Calculated properties

At the PBEsol level, CdHg4Se3Te2 (space group Imm2) (biaxial ε∥ = -0.8%, (001) plane) shows a volume per atom of 31 Å^3/atom.
At the r²SCAN+rVV10 level, Pt5Tl (space group Cmmm) (remark: doubtful: it includes the strain energy of another functional's geometry) shows an E_f of 0.0 eV atom⁻¹.
According to HSE06, ScBC (space group P63/mmc) has a density of states N(E) averaged over approximately EF ± 0.2 eV of 0.090 states/eV per atom.
According to rVV10, Ta2W2S7Se (space group P3m1) has a density of states N(E) averaged over approximately EF ± 0.4 eV of 0.354 states/eV per atom, a GH of 30.46 GPa, a VRH Young's modulus of 77.46 GPa, a C11 of 196.2 GPa, a C12 of 58.26 GPa and a C13 of 11.16 GPa.
At the PBEsol level, CoSnO2 (space group P63/mmc) shows an E_f of -0.9 eV atom⁻¹.
According to r²SCAN, LaAu2Ag2 (space group I4/mmm) has a volume per atom of 22 Å^3/atom.
According to r²SCAN, Ag4Au2TaNbS8 (space group P-4m2) (-1% biaxial strain in the (001) plane) (remark: without LO-TO splitting) has a highest optical phonon frequency at Γ of 393 cm-1.
At the MACE-MPA-0+D3(BJ) (machine-learned potential) level, InGa2TeSe2 (space group P3m1) shows an E_f of -0.5 eV atom⁻¹.
According to PET-OMat-S (machine-learned potential), NaRhTe2 (space group R-3m) has a lowest ω_opt(Γ) (< 0 if imaginary) of 77.16 cm-1, a directionally averaged lattice thermal conductivity κL at 300 K of 1.775 W/mK, an in-plane (⊥ c) lattice thermal conductivity at 300 K of 2.393 W/mK, a c-axis κ_lat at 300 K of 0.540 W/mK and an isotopically pure lattice thermal conductivity κ_pure at 300 K, averaged over x, y and z of 1.784 W/mK.
According to r²SCAN, SrB2S4 (space group Cccm) (remark: doubtful) has a direction-averaged hole mass mh (harmonic mean) of 0.698 m_e.
At the r²SCAN+D3(BJ)-ATM level, Rb2Li2ZnCdSe4 (space group C222) shows a low-frequency dielectric constant of 9.
At the MGGAC level, Ca2TlInBr5Cl (space group P1) shows a CBM effective mass of 0.86 m_e.
At the HSE06 level, Ca5Se4Te (space group Immm) shows an E_f of -2.1 eV atom⁻¹.
At the PBEsol level, Mg3HfPd4 (space group P4/mmm) shows a lowest ω_opt(Γ) (< 0 if imaginary) of 58.76 cm-1.
According to PBEsol, YScCO (space group P63mc) has a C13 of 99.54 GPa, a C33 of 237.8 GPa, a C44 of 59.83 GPa, a Poisson's ratio (Voigt–Reuss–Hill average) of 0.302, a longitudinal acoustic velocity (polycrystalline average) of 7.161 km s⁻¹ and a polycrystalline shear wave velocity of 3.816 km s⁻¹.
At the r²SCAN level, GaPSSe3 (space group P1) shows an E_f of -0.4 eV atom⁻¹.
At the LDA+U level, Cs2SrMnI2Br4 (space group I4/mmm) shows a net magnetic moment μ of 0.5 μB per atom.
According to PBEsol, MgHfPtZn (space group F-43m) (under an applied pressure of 15 GPa) has a density of states N(E) averaged over approximately EF ± 0.2 eV of 0.399 states/eV per atom and an average electron speed at the Fermi level of 4.091 10⁵ m/s.
According to HSE06, HfTiSi (space group I4/mmm) has a volume per atom of 17 Å^3/atom.
According to r²SCAN, CoNiHg2 (space group P4/mmm) has a density of states N(E) averaged over approximately EF ± 0.4 eV of 0.569 states/eV per atom, a spin polarisation in the vicinity of the Fermi level of -18.64 %, a frequency of the highest optical mode at Γ in the computed cell of 196.3 cm-1 and a largest local magnetic moment (spin contribution) of 1.920 Bohr magnetons.
According to LDA, IrRh7 (space group Fm-3m) has an E_f of 0.0 eV atom⁻¹.
At the PBEsol level, Ag2Al5 (space group C2/m) (remark: without LO-TO splitting) shows a highest optical phonon frequency at Γ of 288 cm-1.
At the HSE06 level, InAu2Sb (space group Pm) (under uniaxial strain of +1.5% in the [010] direction, other dimensions fixed) (remark: doubtful: it relaxed to a cell whose proportions differ from the given one's by over 8%) shows a theoretical bandgap energy of 0.0 eV.
At the r²SCAN+D3(BJ) level, Bi4Sb2S3 (space group P-3m1) shows a volume per atom of 28 Å^3/atom.